Calculations on an O atom (bonded to 4 In; 2.86 Å from the defect) at an O vacancy holding two H (charge 0; as two H on metals; the missing O was bonded to 2 In and 2 Ga; nearest metals Ga at 2.1 Å, In at 2.1 Å, Ga at 2.2 Å, In at 2.5 Å and Ga at 3.3 Å) in amorphous In-Ga oxide (In:Ga = 3:1) with LAK on r2SCAN geometries (remark: such values missed their lab check; a learned potential made the glass) yield a ¹⁷O quadrupolar coupling constant C_Q of 1.50 MHz.

With transition-state theory on rev-vdW-DF2//r2SCAN+rVV10, we obtain for the reaction [S]* + MoF6 → F* + [S]MoF5* at a full inhibitor layer of butanethiol (bound by BuSH → C4H9* + S* + ½ H2; 2.7 per nm²) on bare (110) face of tungsten (1.48 nm² cell, gas at 10 Pa) (remark: not checked against measurements; from a constrained structure, not a true saddle; with estimated vibrations) a decadic logarithm of the rate coefficient in s⁻¹ for reaction out of the adsorbed state at 400 °C of 3.8.

Calculations on Mn incorporated on the Hf sublattice (Mn_Hf) in monoclinic hafnium oxide (charge +2, spin 5/2, about C1 symmetry, nucleus: O with 1 Mn at 1.88 Å and 3 Hf at 2.18 to 2.31 Å, 1.88 Å from the atom with the most spin) with PBEsol on HSE06 geometries yield a ¹⁷O isotropic hyperfine coupling constant of 0.73 MHz, a ¹⁷O dipolar hyperfine coupling T (A∥ = a_iso + 2T) of 1.72 MHz, a ¹⁷O nuclear quadrupole coupling e²Qq/h of -3.70 MHz and a N↑ − N↓ in the atom's Voronoi cell of 0.028 electrons.

With optB88-vdW//rev-vdW-DF2, we obtain for splitting of chemisorbed CH3CHCH3 into adsorbed CH3CHCH2 and a hydrogen adatom on Si-terminated C54-type TiSi2(111) (remark: not checked against measurements) an energy of reaction with all species adsorbed separately of 0.41 eV.

Calculations on the reaction CHC* → CH* + C* on Ru(10-15) with optB88-vdW//rev-vdW-DF2 (remark: not checked against measurements) yield an energy of reaction with all species adsorbed separately of 0.26 eV.

Calculations on the cyclo-C(CHCH3)CHCHCHCH adsorption structure on NiAl(110) with Al/Ni surface termination with rev-vdW-DF2 (remark: this method missed its lab check) yield an adsorption energy ΔE_ads (exothermic negative) of -1.34 eV and a ΔE_f [CH4(g)/H2(g) reference] of 6.94 eV.

With PBE0-D3(BJ)//ωB97X-D3(BJ), we obtain for the gas-phase reaction Si(CH3)3(OCH3) + Si(O)(OSiH3)3 → Si(CH3)3(OCH2) + Si(OH)(OSiH3)3 (second reactant: a molecular model of a non-bridging oxygen, which is an Si-O radical; surface modeled: silica) (remark: not checked against measurements) an enthalpy of reaction at 298 K of -109.7 kJ/mol.

With r2SCAN+rVV10, we obtain for adsorbed MoCl5 on 4H-SiC(0001):OH with every surface Si site bearing one OH (coverage 1.02 per nm², intact) (remark: the gap nearly closes, so it's sensitive to the cell and method; an idealized termination) a q_ads (Bader, net) of 0.01 e, a vacuum level shift upon adsorption of -0.51 eV and a magnitude of the net Hirshfeld spin moment on the adsorbate of 1.00 μ_B.

With optB88-vdW//rev-vdW-DF2, we obtain for H transfer from adsorbed CHNH to the Ni/Si-terminated NiSi(010) surface (unit cell with b < a < c) to give HCN* and H* (remark: the same calculation in rev-vdW-DF2 missed its lab check) a forward activation barrier from the adsorbed reactant of 1.24 eV.

With r2SCAN-D4/SMD//B3LYP-D4 with no outer waters, we obtain for the aqueous conversion of [FeF3(H2O)2]⁻ (trigonal bipyramidal, quintet) to [FeF3(H2O)]⁻ (tetrahedral, quintet) (balanced by liquid water) (remark: not checked against measurements) a ΔG⦵ at 25 °C of -12.2 kJ/mol.

With transition-state theory on ωB97M-V//PBE0-D3(BJ), we obtain for the gas-phase reaction AlH2(NiPr2) → AlH + HNiPr2 (remark: not checked against measurements; the program warned about an electronic state) a common logarithm of the unimolecular rate coefficient in the high-pressure limit (s⁻¹), 200 °C of -17.7, a common logarithm of the unimolecular rate coefficient in the high-pressure limit (s⁻¹), 300 °C of -12.3 and a common logarithm of the unimolecular rate coefficient in the high-pressure limit (s⁻¹), 400 °C of -8.5.

With r2SCAN on r2SCAN+rVV10 geometries, we obtain for a C atom (in C8H8O2Ru; bonded to O and Ru; one of 2 alike) of the adsorbed product of the step Ru(chd)(CO)3 → Ru(chd)(CO)2* + CO (chd = 1,3-cyclohexadiene) on hydroxylated α-cristobalite SiO2(101) (single silanols, 4.9 OH/nm²) (coverage 0.61 per nm²) (remark: the product may have lower forms) a net Bader charge of the carbon atom in the ground state of 0.93 e, a final-state Bader charge of C, including the core-hole charge of 0.36 e, an adsorbate's uptake of Bader electrons in response to core ionisation (overstates the charge transfer) of 0.09 and an initial-state C 1s CLS range over like atoms (max − min) of 0.12 eV.

Calculations on the cleavage of the Ge–Sn bond by aqueous HF2⁻ in the GeF3-SnH3 cluster model of GeSn (3 further explicit waters, etchant at 1 mol/L, associative path) with LC-ωPBE-D3(BJ)/SMD//B3LYP-D4 (remark: this method missed its lab check) yield a ΔG(INT3) vs. separated reactants (bond broken, new group on the center, 25 °C) of 125.5 kJ/mol, a G(TS4) − G(separated reactants) for H transfer at 25 °C of 124.2 kJ/mol and a ΔG(separated reactants → product complex) at 25 °C of -23.3 kJ/mol.

Calculations on the reaction RhCp(CO)2* → Rh(cyclo[CCHCHCHCH])(CO)2* + H* on Rh(111) precovered with 10.2 O per nm² (1.57 nm² cell) with harmonic transition-state theory on RPBE//rev-vdW-DF2 (remark: may be too fast, as any rise to the separated fragments isn't counted) yield a log10 of the probability of reaction per impinging gas molecule at 300 °C, provided the layer does not block it of -24.4.

Calculations on the elementary step C2H5* + * → CH3CH* + H* on tetragonal MoSi2(112) with Si termination with optB88-vdW//rev-vdW-DF2 (remark: not checked against measurements) yield an energy of reaction with all species adsorbed separately of 0.43 eV.

Calculations on the aqueous conversion of [Fe(C6H4O2)2(H2O)2]⁻ (octahedral, sextet, ligand bound by 4 phenolic O) to [Fe(C6H4O2)(C6H5O2)(OH)(H2O)]⁻ (trigonal bipyramidal, sextet, ligand bound by 3 phenolic O, protonated at phenolic O) (balanced by liquid water; ligand, in any protonation state: catecholate) with ωB97M-V/SMD//B3LYP-D4 with 12 explicit outer waters and a learned potential's vibrations (remark: not checked against measurements; unsure by about 10 kJ/mol) yield a ΔG⦵ at 25 °C of 29.0 kJ/mol.